Simulation summary

We ran r2SCAN+rVV10 on a Mo atom (bonded to 2 O and 2 Cl, and to O of the surface) of intact adsorbed MoO2Cl2 on clean h-La2O3(0001) surface (0.83 nm⁻² coverage) and found that its interatomic distance between bonded Mo and O atoms is 1.72 angstrom, its shortest Mo-Cl bond distance is 2.31 angstrom, its longest Mo-Cl bond distance is 2.45 angstrom, its Mo–O bond length to the surface is 1.90 angstrom and its Δz above the uppermost heavy atom of the adsorbate-free surface is 2.1 angstrom.